With r2SCAN, we obtain for cubic InN (space group F-43m) a Re ε$_{r}$ at 633 nm wavelength of 6.2 and an Im(ε) at 633 nm of 2.8.

Calculations on tetragonal ordered Mg$_{0.5}$Hg$_{0.5}$SnP$_{2}$ (space group I-4) with r2SCAN+rVV10 yield a ratio of bulk modulus to shear modulus of 2.21, a longitudinal sound velocity of 4.68 km/s, a speed of sound (transverse waves) of 2.48 km/s, an average sound velocity of 2.78 km/s, a Debye characteristic temperature of 283 K and a minimum phonon thermal conductivity of 0.63 W/m·K.

With r2SCAN, we obtain for Sr10Nb5O14N5 (space group C2/m) a degree of transport spin polarisation of 1 %.

With HSE06, we obtain for hexagonal Pr$_{3}$UO$_{6}$Cl$_{3}$ (space group P6$_{3}$/m) (remark: 4f levels left out) a calculated band-gap energy of 3.02 eV.

Calculations on trigonal Cs$_{3}$Na$_{2}$PuCl$_{9}$ (space group P-3m1) with r2SCAN+U yield a magnitude of m$_{s}$(Pu) with SOC of 3.67 μB and a net spin magnetisation including spin-orbit coupling of 3.84 μB per formula unit.

With r2SCAN, we obtain for orthorhombic YRuSi$_{2}$ (space group Pnma) an Y 4d orbital occupancy per atom of 2.2, a band center ε_4d − E$_{F}$ of occupied Y states of -2.54 eV, a Ru 4d orbital occupancy per atom of 7.5, a band center ε_4d − E$_{F}$ of occupied Ru states of -2.83 eV, a Si 3p orbital occupancy per atom of 2.8 and a band center ε_3p − E$_{F}$ of occupied Si states of -3.68 eV.

With r2SCAN+rVV10, we obtain for monoclinic CsAgBi$_{2}$O$_{4}$ (space group C2/m) a Cs 5p orbital occupancy per atom of 5.9, a barycentre of the filled part of the Cs 5p band referenced to the valence band edge E$_{v}$ of -7.59 eV, an Ag 4d orbital occupancy per atom of 9.7, a barycentre of the filled part of the Ag 4d band referenced to the valence band edge E$_{v}$ of -3.07 eV, a Bi 6s orbital occupancy per atom of 1.7 and a barycentre of the filled part of the Bi 6s band referenced to the valence band edge E$_{v}$ of -8.62 eV.

Calculations on tetragonal SrAl$_{2}$ (space group P4/nmm) with r2SCAN yield a Re ε$_{r}$ at 633 nm wavelength of 0.47 and an Im(ε) at 633 nm of 36.